Calculated properties

- RaAgTeF (No. 129): r²SCAN+rVV10 electrons per atom (filled shells, F 2p) 5.8, band centre from the valence band top (filled shells, F 2p) -5.23 eV
- Mg₃Ni₄As₄ (No. 71): DFT-r2SCAN mean interband ε2 from 800 to 2500 nm 20
- SiC₆N₄H₈F₆ (No. 65): r²SCAN+rVV10 distance to the next valence band 1.16 eV
- CsRb2Pb2F7 (C2/m): DFT-r2SCAN mean electron mass 0.77 m_e
- LiPr4CuO8 (Cmmm): DFT-r2SCAN distance to the next valence band 0.62 eV
- MnF5 (Pnma): DFT-HSE06 calculated least direct gap 2.16 eV
- Ca₃Ni₆Sb₅ (No. 59): DFT-r2SCAN mean Bader charge (Ca) 1.39 e, mean Bader charge (Ni) -0.31 e, mean Bader charge (Sb) -0.46 e
- YNiIrSi₂ (No. 119): DFT-r2SCAN bulk modulus 161 GPa
- RbCuThSe₃ (No. 63): r²SCAN+rVV10 mean Bader basin volume (Rb) 27.7 Å³, mean Bader basin volume (Cu) 15.2 Å³, mean Bader basin volume (Th) 21.4 Å³, mean Bader basin volume (Se) 35.4 Å³
- KCuPuTeS2 (P21/m): r²SCAN+rVV10 net moment 0.00 μB/atom
- NaTlNpF6 (P-31c): DFT-r2SCAN calculated least direct gap 2.03 eV, calculated band gap with spin-orbit coupling 1.92 eV
- Sc2Ni3Si (R-3m): DFT-r2SCAN interband ε2 (3 eV) 11, interband ε2 (5 eV) 7.5